CaPt$_2$ZnSi [P4/nmm] / DFT (r2SCAN) / nearest neighbours (Pt–Si) 2.34 Å / nearest neighbours (Pt–Zn) 2.60 Å / nearest neighbours (Ca–Pt) 3.09 Å
K$_2$ThTeO$_6$ [Fm$\bar{3}$m] / DFT (r2SCAN) / highest NQR line (O) 1.96 MHz
LiCe$_2$TiO$_6$ [P2$_1$/c] / r2SCAN+U / mean Bader charge (Li) 0.90 e / mean Bader charge (Ce) 2.31 e / mean Bader charge (Ti) 2.33 e / mean Bader charge (O) -1.31 e
Ca$_2$NF [I4$_1$/amd] / DFT (r2SCAN) / bulk over shear modulus 1.39 / longitudinal sound speed 6.90 km/s / transverse sound speed 4.18 km/s / mean sound speed 4.62 km/s / Debye temperature 554 K / minimum lattice thermal conductivity 1.4 W/(m K)
In14SnBi [P4/mmm] / DFT (r2SCAN) / elastic constant (C11) 58.6 GPa / elastic constant (C12) 29.8 GPa / elastic constant (C13) 40.4 GPa / elastic constant (C33) 40.4 GPa / elastic constant (C44) 2.7 GPa / elastic constant (C66) 1.4 GPa
SrPd$_5$Si$_3$ [Cmcm] / DFT (r2SCAN) / states at the Fermi level per eV per atom of its element (Sr 4d) 0.35 / states at the Fermi level per eV per atom of its element (Pd 4d) 0.22 / states at the Fermi level per eV per atom of its element (Si 3p) 0.45
CoPt$_2$ [Cm] / DFT (r2SCAN) / mean Bader charge (Co) 0.59 e / mean Bader charge (Pt) -0.30 e
TaNi$_2$Sb$_2$ [Pnma] / r2SCAN+rVV10 / nearest neighbours (Ni–Ni) 2.45 Å / nearest neighbours (Ni–Sb) 2.59 Å / nearest neighbours (Ta–Ni) 2.59 Å
Ba2Ir3 [Cmce] / DFT (r2SCAN) / states at Fermi level with spin-orbit coupling 0.60 per eV per atom
BaIn2Sn8 [C2/m] / DFT (r2SCAN) / electrons per atom (filled shells, Ba 5p) 6.0 / band centre from the Fermi level (filled shells, Ba 5p) -14.65 eV / electrons per atom (filled shells, In 5s) 1.4 / band centre from the Fermi level (filled shells, In 5s) -4.60 eV / electrons per atom (filled shells, In 5p) 1.6 / band centre from the Fermi level (filled shells, In 5p) -3.77 eV
UH12C8O6 [P-1] / r2SCAN+rVV10 / elastic constant (C11) 75.4 GPa / elastic constant (C12) 12.9 GPa / elastic constant (C13) 17.8 GPa / elastic constant (C22) 73.5 GPa / elastic constant (C23) 69.4 GPa / elastic constant (C33) 91.3 GPa
ZnBe$_2$Cl$_6$ [C2/c] / DFT (r2SCAN) / energy above hull 15 meV/atom / cohesive energy 3.42 eV/atom / density 2.40 g/cm³
Rb$_5$PdO$_2$I [P4/mmm] / r2SCAN+rVV10 shifted to the HSE06 gap / calculated onset above band gap 0.24 eV / onset of direct absorption at 10 per μm 2.65 eV / direct absorption at 589 nm 0.30 per μm / efficiency of an ideal solar cell 0.5 μm thick by direct absorption 16.7 %
Cu$_3$Ni(OH)$_6$Cl$_2$ [R$\bar{3}$m] / r2SCAN+U / bulk modulus 76 GPa
beta-brass (CuZn) [Pm$\bar{3}$m] / DFT (r2SCAN) / states at the Fermi level per eV per atom of its element (Cu 3d) 0.068 / states at the Fermi level per eV per atom of its element (Zn 3d) 0.007
VMo$_5$ [Cmmm] / DFT (r2SCAN) / width of hyperbolic range 0.00 eV / mean interband ε2 from 800 to 2500 nm 29
LiSc(CN$_2$)$_2$ [Pbcn] / hybrid DFT (HSE06) / calculated band gap 4.18 eV
LaMg$_2$Ru [Pnma] / DFT (r2SCAN) / reflectance (450 nm) 52 % / reflectance (550 nm) 53 % / reflectance (633 nm) 50 % / reflectance (650 nm) 50 %
Pt$_8$AuB$_5$ [C2/m] / DFT (r2SCAN) / states at Fermi level with spin-orbit coupling 0.19 per eV per atom
Lu$_3$(SeO$_3$)$_4$F [P6$_3$] / DFT (r2SCAN) / distance to the next valence band 0.00 eV
U3Co4Ge7 [I4/mmm] / DFT (r2SCAN) / mean Bader basin volume (U) 19.9 Å³ / mean Bader basin volume (Co) 13.2 Å³ / mean Bader basin volume (Ge) 17.4 Å³
Ti$_2$Mn$_3$Si [P6$_3$/mmc] / DFT (r2SCAN) / magnetisation 0.17 T / spin polarisation at Fermi level 19 %
HfNi$_3$ [R$\bar{3}$m] / DFT (r2SCAN) / interband ε2 (0.5 eV) 9.1 / interband ε2 (0.75 eV) 25 / interband ε2 (1 eV) 28 / interband ε2 (1.25 eV) 41 / interband ε2 (1.5 eV) 37 / interband ε2 (2 eV) 33
Pr$_4$O$_4$(AsO$_4$)Br [P4$_2$/m] / DFT (r2SCAN) (remark: 4f levels left out) / calculated band gap 4.68 eV
La$_2$Ni$_9$In [Cmmm] / DFT (r2SCAN) / mean Bader basin volume (La) 19.8 Å³ / mean Bader basin volume (Ni) 13.5 Å³ / mean Bader basin volume (In) 18.0 Å³
Cd4TeS3 [R3m] / GW (G₀W₀@HSE06) / calculated band gap 1.17 eV
Cs2GeS3 [C2/m] / r2SCAN+SOC / valence spin splitting 0.00 meV / valence spin splitting coefficient α 0.00 eV Å / conduction spin splitting 0.00 meV / conduction spin splitting coefficient α 0.00 eV Å
ordered SnTe$_{0.25}$S$_{0.75}$ [Pm] / r2SCAN+rVV10 / electrons per atom (filled shells, Sn 5s) 1.8 / band centre from the valence band top (filled shells, Sn 5s) -6.26 eV / electrons per atom (filled shells, Sn 5p) 1.9 / electrons per atom (filled shells, Te 5s) 1.8 / band centre from the valence band top (filled shells, Te 5s) -11.48 eV / electrons per atom (filled shells, Te 5p) 4.3
Sr2FeTaO6 [P21/c] / r2SCAN+U / energy of formation -3.02 eV/atom
ZrAuAl [F$\bar{4}$3m] / DFT (r2SCAN) / shear modulus 60.1 GPa / Young's modulus 156 GPa / Poisson ratio 0.30 / density 8.40 g/cm³ / hydrostatic bulk modulus 128 GPa / universal anisotropy index 0.13
LiCuP3O9 [P-1] / r2SCAN+U / magnetisation 0.069 T
TbTmGeI$_2$ [P3m1] / r2SCAN+rVV10 / volume 31.9 Å³/atom